DFT results

| compound | symmetry | case | method | average volume per atom [Å^3/atom] |
|---|---|---|---|---|
| TiPt2S2Se4 | P3m1 | -0.5% biaxial strain in the (0001) plane | r²SCAN+D3(BJ) | 21 |